| compound | symmetry | theory | per-atom electron population of the occupied Cr(3d) states | chromium 3d band centre (filled states only, valence band top at zero) [eV] | per-atom electron population of the occupied Ti(3d) states | titanium 3d band centre (filled states only, valence band top at zero) [eV] | per-atom electron population of the occupied O(2p) states | oxygen 2p band centre (filled states only, valence band top at zero) [eV] |
|---|---|---|---|---|---|---|---|---|
| SrCr3Ti4O12 | Im-3 | r²SCAN+U | 4.4 | -1.40 | 1.9 | -5.28 | 5.0 | -4.47 |